DFT results

magnesium tetraboride [Pnma, #62], +3.6% biaxial (001) strain at constant perpendicular cell length by MS-PBEl -> ΔE vs. the undeformed cell 25.69 meV per atom, mean in-plane normal stress in the tension-positive convention 12.07 GPa
MgIrRuFeC [Pmmm, #47] by r²SCAN+rVV10 (remark: not the ground state) -> DOS within ~0.2 eV of E_F 0.488 states/eV per atom, near-E_F spin polarization -61.33 %, maximum site-projected spin moment 2.687 μ_B
Si3TeO8 [C2, #5] by HSE06 hybrid DFT -> theoretical minimum direct band gap 5.558 eV, harmonic mean of the directional hole effective masses 2.338 m₀
CaMn2C2 [Fddd, #70], ferromagnetic by r2SCAN meta-GGA -> net magnetic moment μ 0.6 μB per atom